With r2SCAN-D4//ωB97X-D3(BJ), we obtain for dissociative electron attachment to gas-phase CF3CH2OH producing CF3CH2⁻ and OH (parent molecule: 2,2,2-trifluoroethanol) (remark: not checked against measurements) a 0 K thermochemical threshold energy of 2.44 eV.

Calculations on the gas-phase dissociative electron attachment e⁻ + BMe(OH)2 → BMe(OH) + OH⁻ with CCSD(T)//ωB97X-D3(BJ) (remark: not checked against measurements) yield a 0 K thermochemical threshold energy of 4.54 eV.

With B2GP-PLYP-D3(BJ)//ωB97X-D3(BJ), we obtain for the gas-phase dissociative electron attachment e⁻ + SiMe3Br → SiMe2Br + CH3⁻ (remark: not checked against measurements) a 0 K thermochemical threshold energy of 3.88 eV.

With PBE0-D3(BJ)//ωB97X-D3(BJ), we obtain for the gas-phase dissociative electron attachment e⁻ + InF3(thf) → InF2(thf)⁻ (as loosely held pieces) + F (thf: tetrahydrofuran) (remark: not checked against measurements) a 0 K thermochemical threshold energy of 1.97 eV.

With ωB97M-V//ωB97X-D3(BJ), we obtain for gas-phase negative ion formation via e⁻ + TaFCl3 → TaCl3 + F⁻ (remark: not checked against measurements; a ground state's spin is unsure; spin-contaminated) a 0 K thermochemical threshold energy of 2.46 eV.

Calculations on dissociative electron attachment to gas-phase IrH(PF3)2 producing IrH(PF3)⁻ and PF3 with r2SCAN-D4//ωB97X-D3(BJ) (remark: not checked against measurements; includes a large, rough spin-orbit shift) yield a 0 K thermochemical threshold energy of -0.04 eV.

With PBE0-D3(BJ)//ωB97X-D3(BJ), we obtain for the gas-phase dissociative ionization e⁻ + HfF2(NMe2)2 → HfF2(NMe2) + NMe2⁺ + 2 e⁻ (remark: not checked against measurements; a ground state's spin is unsure; the ion is taken intact, though it has a lower isomer) a 0 K thermochemical threshold energy of 12.55 eV.

With PBE0-D3(BJ)//ωB97X-D3(BJ), we obtain for the gas-phase ion-pair formation e⁻ + Cu(acac)(SMe2) → Cu(SMe2)⁺ + acac⁻ + e⁻ (acac: acetylacetonato) (remark: not checked against measurements) a 0 K thermochemical threshold energy of 7.02 eV.

Calculations on the gas-phase dissociative electron attachment e⁻ + MgCl(NMe2) → MgCl + NMe2⁻ with CCSD(T)//ωB97X-D3(BJ) (remark: not checked against measurements) yield a 0 K thermochemical threshold energy of 2.43 eV.

Calculations on the gas-phase ion-pair formation e⁻ + Al(NEtMe)2 → Al(NEtMe)⁺ + NEtMe⁻ + e⁻ with r2SCAN-D4//ωB97X-D3(BJ) (remark: not checked against measurements) yield a 0 K thermochemical threshold energy of 9.14 eV.

Calculations on the gas-phase dissociative ionization e⁻ + GeMe(OH) → GeMe + OH⁺ + 2 e⁻ with PBE0-D3(BJ)//ωB97X-D3(BJ) (remark: not checked against measurements) yield a 0 K thermochemical threshold energy of 17.23 eV.

With B2GP-PLYP-D3(BJ)//ωB97X-D3(BJ), we obtain for the gas-phase ion-pair formation e⁻ + GaMe(NH2) → Ga(NH2)⁺ + CH3⁻ + e⁻ (remark: not checked against measurements) a 0 K thermochemical threshold energy of 9.64 eV.